Co2Ru2MoNb in P-6m2, no. 187, 1 + 1 superlattice; RPA@r2SCAN; formation energy per atom: -0.09 eV/atom
Ga4Se4TeS in Pmm2, no. 25, 2 + 2 superlattice; GGA-PBEsol; formation energy per atom: -0.52 eV/atom
IrRuGa2 in Fm-3m, no. 225; HSE (remark: doubtful: it includes the strain energy of another functional's geometry); formation energy per atom: -0.61 eV/atom
SnFe4Mn2Si in P4/mmm, no. 123, 1 + 1 superlattice; WC; formation energy per atom: -0.14 eV/atom
Ir3Si2 in P-3m1; RPA@r2SCAN; formation energy per atom: -0.57 eV/atom
CoRu2MgC in P4/mmm, no. 123; BLYP; formation energy per atom: -0.06 eV/atom
NaSbSe2 in R-3m, no. 166; GGA-PBEsol; formation energy per atom: -0.63 eV/atom
InNiTi in P63/mmc, no. 194; MACE-MPA-0 (machine-learned potential); formation energy per atom: -0.24 eV/atom